NbSi (P63/mmc) was studied in WC (remark: doubtful: it includes the strain energy of another functional's geometry), where its structural energy difference relative to the Cmmm form equals -10.16 meV/atom.